1. Ba2Pd6SnAs (barium palladium tin arsenide) (R-3m): r2SCAN number of electrons in occupied 5p states per Ba atom 6.0, occupied Ba 5p band center relative to the Fermi level -13.95 eV, number of electrons in occupied 4d states per Pd atom 9.4, occupied Pd 4d band center relative to the Fermi level -2.89 eV, number of electrons in occupied 5s states per Sn atom 1.4, occupied Sn 5s band center relative to the Fermi level -8.36 eV
2. Fr2KEuBr6 (francium potassium europium bromide) (Fm-3m): r2SCAN+rVV10 shifted to the HSE06 gap long-wavelength refractive index 1.76, high-frequency relative permittivity 3.10, n at 589 nm 1.44, direct-transition absorption onset at α = 1 × 10⁴ cm⁻¹ 1.82 eV, calculated excess of the optical onset over the energy gap 0.08 eV, direct-transition absorption onset at α = 10 × 10⁴ cm⁻¹ 1.99 eV
3. intermetallic CoPd5 (R32): r2SCAN average volume per atom 14.6 Å3/atom
4. PbMgSi2O6 (C2/c): r2SCAN average volume per atom 11.8 Å3/atom
5. intermetallic DyMg3 (Fm-3m): r2SCAN CIELAB lightness 82, CIE 1976 a* coordinate -6, color parameter b* 7, chroma C* 10
6. intermetallic AuTl2 (I4/mcm): r2SCAN N(EF) with SOC 0.41 per eV per atom
7. Cu2MnAlSe4 (copper manganese aluminum selenide) (I-42m): r2SCAN average volume per atom 22.0 Å3/atom
8. intermetallic CaMg2Au (Cmcm): r2SCAN ε″ (interband, 3 eV) 5.1, ε″ (interband, 5 eV) 3.4
9. intermetallic Sc4Ni2Pt (R-3m): r2SCAN mean Sc Bader volume 12.1 Å3, mean Ni Bader volume 25.5 Å3, mean Pt Bader volume 26.4 Å3
10. intermetallic BaCoAl4 (Pmma): r2SCAN formation energy -0.34 eV/atom
11. NbPd12Sn3 (P4/mmm): r2SCAN average Bader charge of Nb 1.55 e, average Bader charge of Pd -0.34 e, average Bader charge of Sn 0.83 e
12. RaCeMn2O5 (radium cerium manganese oxide) (P4/mmm): r2SCAN+U bare Drude plasma energy 2.12 eV, lowest plasmon energy ħω_pl 1.30 eV, extent of the optically clear region above the plasmon energy 1.46 eV, opaque-surface solar absorptance α_sol 76 %, VLT (10 nm film) 91 %, ⟨ε2^inter⟩ (800–2500 nm) 0.55